{"compound": "TaWSi4", "space_group": "Cmmm", "system": "(100) surface, 4.6 Å film", "method": "vdW-DF-C09", "work function [eV]": 4.42}
{"compound": "CaF2-type cobalt disilicide", "system": "(111) surface, film 18.4 angstroms in thickness", "method": "r²SCAN", "work function [eV]": 5.24, "measured": "CoSi2 (Fm-3m): work function 4.55 eV (polycrystal)"}
{"compound": "CHf2N2Ti", "space_group": "P3m1, No. 156", "system": "(11-20) surface, film 4.7 angstroms in thickness", "method": "r²SCAN", "work function [eV]": 3.27}
{"compound": "Al3CuPt", "space_group": "P3m1, No. 156", "system": "(11-20) surface, film 4.2 angstroms in thickness", "method": "DFT-LDA", "work function [eV]": 4.66}
{"compound": "D03 Fe3Ga", "space_group": "Fm-3m", "system": "(110) surface, 6.0 Å film", "method": "GGA-PBEsol", "work function [eV]": 4.81}
{"compound": "AuSn2", "space_group": "Fm-3m, No. 225", "system": "(111) surface, film 7.7 angstroms in thickness", "method": "DFT-LDA", "work function [eV]": 4.21}
{"compound": "chromium tetraboride", "space_group": "Immm, No. 71", "system": "(110) surface, film 4.9 angstroms in thickness", "method": "DFT-LDA", "work function [eV]": 5.44}
{"compound": "Ge4SSe3", "system": "neutral Ge vacancy (next to 2 S and 3 Se) in a sheet, 32-atom cell", "method": "DFT-LDA", "remark": "doubtful", "work function [eV]": 4.93}
{"compound": "silver difluoride", "space_group": "P2_1/c, No. 14", "system": "nanosheet, 2-layer stack", "method": "PBE+D3(BJ)", "work function [eV]": 7.13}
{"compound": "AgAl2Ni", "space_group": "R-3m, No. 166", "system": "(11-20) surface, film 7.0 angstroms in thickness", "method": "GGA-PBEsol", "work function [eV]": 4.49}
{"compound": "HfPtSi", "space_group": "Pnma", "system": "(010) surface, 3.9 Å film", "method": "GGA-PBE", "remark": "doubtful", "work function [eV]": 4.53}
{"compound": "PdNiGe2", "space_group": "Pmc21", "system": "(010) surface, 12.0 Å film", "method": "GGA-PBE", "work function [eV]": 4.31}